Simulation summary

aqueous-phase oxidation of Si(OH)3-Ge(GeH3)3 (a cluster representing SiGe) at the Si-Ge bond by the HO2⁻ ion, 3 further explicit waters, etchant at 1 mol/L, multistep oxidation | LC-ωPBE-D3(BJ)/SMD//B3LYP-D4 (remark: this method missed its lab check) | Gibbs energy of the first transition state relative to the separated reactants (Si-O forms, 25 °C): 22.4 kJ/mol | Gibbs energy of the intermediate relative to the separated reactants (adduct, 25 °C): 2.3 kJ/mol | Gibbs energy of the second transition state relative to the separated reactants (Ge-O forms, Si-Ge breaks, O-O breaks and H transfer, 25 °C): 31.5 kJ/mol | Gibbs energy of the product complex relative to the separated reactants (25 °C): -446.2 kJ/mol
h-boron nitride (P6_3/mmc), C–vacancy complex (C_{N}–V_{N}), at the measured lattice, charge +1, spin 1/2, about Cs symmetry | PBEsol on HSE06 geometries | net spin on all the B atoms: 0.14 electrons | net spin on all the C atoms: 0.48 electrons | net spin on all the N atoms: 0.37 electrons
Ge-doped Σ19 (116)[1-10] symmetric tilt grain boundary in bcc Mo, substituting for Mo 0.9 Å from the boundary plane, one solute atom per 0.61 nm² | DFT-r2SCAN (remark: this method missed its lab check) | segregation energy from a substitutional site in bulk Mo (negative if bound): -1.26 eV
the aqueous oxidation of the Al-P bond of Al(OH)2(H2O)-PH2 (a cluster model of AlP) by H2O2, 3 further explicit waters, etchant at 1 mol/L, an alternative to the lowest path found, multistep oxidation | r2SCAN-D4/SMD//B3LYP-D4 (remark: this method missed its lab check; the metal has fewer neighbors than in many solids, so may react far more easily than its film; the metal may hold too few waters; ωB97M-V's barriers on metals are below measured ones) | Gibbs energy barrier at 25 °C (largest rise from the reactants or any minimum reached first): 42.7 kJ/mol
YF3(010) with one added YF3 unit, reaction YCl2* + F* + HCl(g) → YCl3* + HF(g) at the added Y atom (originally bonded to 6 F), 1.66 nm² cell | RPBE//r2SCAN+rVV10 (remark: not checked against measurements; a state may be metastable) | reaction energy of the ligand's uptake: 0.50 eV
the gas-phase protolysis Al(CH3CH(CH3)O)(CH3)2 + PH3 → Al(CH3CH(CH3)O)(CH3)(PH2) + CH4 | ωB97X-D3(BJ) | reaction entropy at 298 K and 1 bar: -21.5 J/(mol K) | zero-point contribution to the reaction enthalpy: 7.1 kJ/mol
Al2O3 on InGaZn4O7 (both amorphous), O atom (bonded to 1 H at 0.97 Å, 3 Zn at 2.07 to 2.27 Å and 1 In at 2.39 Å; bonded to the added H; 7.0 Å into the amorphous InGaZn4O7 from the interface) at N on O's site with added H (charge +5; spin moment 1 μB; 6.7 Å into the amorphous InGaZn4O7 from the interface) in a stack | r2SCAN ΔSCF on HSE06 geometries (remark: atoms' shifts narrowly missed their lab check; one small model of the interface; the mean of any spin-split line; includes a wider rearrangement of the stack; an unsure alignment; atoms move off their sites) | core-level O 1s binding-energy shift (relative to the same atom without the defect): 2.74 eV
HfZrO4 (HZO) (Pc), N–Sc complex (N_{O}–Sc_{Hf}), an ordered alloy, in its lowest form at each charge | DFT-r2SCAN (remark: its two charges lie on unlike sites or axes; not checked against measurements) | transition level above valence band (+2/+1): 1.07 eV | pressure coefficient of the transition level's height above the valence band (+2/+1): 4 meV/GPa | pressure coefficient of the transition level's depth below the conduction band (+2/+1): 9 meV/GPa
fourth transition state in the aqueous cleavage of the Si-H bond of SiH(NH2)2-H (a cluster model of hydrogen-rich nitride or polysilazane) by F⁻, 3 further explicit waters, etchant at 1 mol/L, associative path; at this point: Si-N breaks and H transfer | B3LYP-D4/C-PCM | Si-H distance (bond to the leaving group): 3.500 Å | magnitude of the imaginary frequency: 1320 cm-1
TaN (tantalum mononitride) (P-6m2), Pd at the Ta position (Pd_{Ta}), rich limits set by the pure elements or spontaneous vacancies, ignoring other compounds | PBEsol on r2SCAN geometries (remark: not checked against measurements) | solution energy (Ta-rich, Pd from bulk Pd): 3.92 eV | solution energy (N-rich, Pd from bulk Pd): 1.25 eV
IrO2 (iridium dioxide) (P4_2/mnm), Ca diffusing by the vacancy mechanism, on Ir's site, paired with a vacancy of Ir | DFT-r2SCAN (remark: a structure wasn't relaxed in its final electronic state) | Bader charge of Ca (in the lowest state): 1.59 e | magnetic moment of Ca (in the lowest state): 0.02 μB | relaxation volume (in the lowest state): 2.8 Å³ | shortest Ca-O distance (in the lowest state): 2.14 Å
amorphous multicomponent oxide with In, Ga and Zn cations in a mole ratio of 1:3:6, In atom (neighbours O at 2.06, 2.09, 2.10, 2.15 and 2.28 Å; nearest metal Zn at 2.66 Å; 4.02 Å from the defect) at an O vacancy with one H 2.8 Å away (charge 0; as H on metal; the missing O was bonded to 2 In, 1 Ga and 1 Zn; the metals nearest to the vacant site are In at 1.2 Å, Zn at 1.9 Å, Ga at 2.5 Å, In at 3.2 Å and Zn at 3.4 Å) | LAK on r2SCAN geometries (remark: not checked against measurements; a learned potential made the glass; it may ionize in a larger cell; the isotropic part lacks core polarization; this form is never the stable one in HSE06) | isotropic ¹¹⁵In hyperfine coupling: 121 MHz | principal ¹¹⁵In hyperfine value (smallest in size): 118 MHz | principal ¹¹⁵In hyperfine value (middle in size): 119 MHz | principal ¹¹⁵In hyperfine value (largest in size): 126 MHz
a-InGaZnO4 obtained at a quenching rate of 3 K ps⁻¹, O atom (bonded to 3 In and 1 Ga; 3.10 Å from the defect) at interstitial H (charge +1; as a hydroxyl; nearest metals In at 2.6 Å, In at 2.6 Å, In at 2.6 Å, Zn at 2.7 Å and Zn at 3.0 Å) | LAK on r2SCAN geometries (remark: such values missed their lab check; a learned potential made the glass) | quadrupole coupling C_Q of ¹⁷O: 2.74 MHz
rock salt lead(II) selenide, C at the Pb position (C_{Pb}), with the pure elements as reservoirs | DFT-HSE06 (remark: a lower state may be missing; not checked against measurements) | formation energy with Fermi level at valence band top (charge +1): 5.02 eV
alpha-quartz SiO2 (P3221), As on Si's site next to Zr on Si's site, net spin 0 μB at charge +1 and 1 μB at charge 0 | DFT-HSE06 (remark: one charge is never the lowest (negative U); such values missed their lab check) | relaxation energy (charge +1, from the geometry of charge 0): 3.03 eV | relaxation energy (charge 0, from the geometry of charge +1): 2.59 eV
4H-silicon carbide (P6_3mc), Ti–C complex (Ti_{Si}–C_{i}), 4H polytype, charge -2, on the Si site with 4 C at 1.88 to 1.89 Å and the C site with 4 Si at 1.88 to 1.90 Å, atom: C with 1 C at 1.46 Å, 2 Si at 1.73 to 1.85 Å and 1 Ti at 1.96 Å, part of the defect | DFT-r2SCAN | Bader charge of C (ground state): -1.72 e
amorphous Ga-Zn oxide (Ga:Zn = 1:1), O atom (neighbours Ga at 1.89 Å (which has 5 O), Ga at 1.91 Å (5 O), Zn at 2.09 Å (4 O), Zn at 2.32 Å (5 O); 3.71 Å from the defect) at an O vacancy (charge +2; the missing O was bonded to 1 Ga and 3 Zn; nearest metals Ga at 2.1 Å, Zn at 2.7 Å, Zn at 2.8 Å, Zn at 2.9 Å and Ga at 3.2 Å), 1 eV broadening, energy scale calibrated to ZnO's measured peak | LAK with a full core hole on r2SCAN geometries (remark: such values missed their lab check; a learned potential made the glass; includes a lasting rearrangement of the glass) | onset of the O K-edge absorption (where the cross-section reaches 0.25 Mb): 532.33 eV | centroid of the O K-edge absorption (over 528 to 548 eV): 538.44 eV | peak energy of the O K-edge absorption (1st of 2 peaks): 534.6 eV | peak energy of the O K-edge absorption (2nd of 2 peaks): 539.9 eV
a-As2Se3, one H2 molecule, at one cell's bottleneck, centred 1.52 Å from the nearest atom of the undisturbed glass, closest contact H to Se 2.63 Å | transition-state theory on r2SCAN+rVV10 (remark: not checked against measurements; a learned potential made the glass; uncertain by an order of magnitude or more; a real film may be far more permeable) | log10 of the permeability in mol/(m s Pa) (that cell's, dilute gas, 25 °C): -18.7 | log10 of the permeability in mol/(m s Pa) (that cell's, dilute gas, 200 °C): -16.5 | log10 of the permeability in mol/(m s Pa) (that cell's, dilute gas, 400 °C): -15.4
interstitial Cu near the interface of SiO2 on Si3N4, 0.5 Å into the amorphous SiO2 from interface 2, bonded to 2 N + 2 O at charge +2, bonded to 1 N + 1 O + 2 Si at charge -1, Fermi level at the VBM of amorphous Si3N4, against fcc Cu | HISS (remark: one site in one model; a hybrid's energy for a metal is a doubtful reference; not checked against measurements) | formation energy (charge +2): -0.66 eV | formation energy (charge 0): 3.41 eV
protolytic elimination of HCl from WCl6 + PH3 to form W(PH2)Cl5 in the gas phase | transition-state theory with Eckart tunneling on PBE0-D3(BJ)//ωB97X-D3(BJ) (remark: the same calculation in ωB97M-V missed its lab check on rates) | log10 of the rate constant in cm³ molecule⁻¹ s⁻¹ (100 °C, high-pressure limit): -29.2 | log10 of the rate constant in cm³ molecule⁻¹ s⁻¹ (200 °C, high-pressure limit): -25.8 | log10 of the rate constant in cm³ molecule⁻¹ s⁻¹ (300 °C, high-pressure limit): -23.4 | log10 of the rate constant in cm³ molecule⁻¹ s⁻¹ (400 °C, high-pressure limit): -21.8
adsorption system of B2H6 on hydroxylated In2O3(111) (bixbyite), 3.4 bridging OH nm^-2, coverage 0.56 per nm², intact | r2SCAN+rVV10 (remark: not checked against measurements; at best metastable, as a reacted form is lower in r2SCAN+rVV10) | adsorption energy (negative if bound): -0.49 eV
GaN with Si3N4 films on its polar faces, Ga atom (bonded to 1 H at 1.80 Å and 4 N at 1.98 to 2.03 Å; bonded to the added H; 4.0 Å into the GaN from the interface at the N face (000-1) of GaN) at interstitial H (charge -1; 4.7 Å into the GaN from the interface at the N face (000-1) of GaN) in a stack | HSE06 ΔSCF (remark: atoms' shifts narrowly missed their lab check; one small model of the interface) | core-level Ga 2p binding-energy shift (relative to the same atom without the defect): -0.73 eV
CaF2 (Fm-3m), interstitial He, in the lowest form on its migration path | DFT-r2SCAN (remark: not checked against measurements) | isotropic principal value of the elastic dipole (positive if it expands the crystal) (charge 0): 1.3 eV
InAl3P4 (P-43m), Ru interstitial (Ru_{i}), an ordered alloy | DD-RSH-CAM (remark: a lower state may be missing; less sure for a partly filled d or f shell; a charge may not be stable; this method missed its lab check) | transition level above valence band (0/-2): 2.40 eV | transition level below conduction band (0/-2): 0.15 eV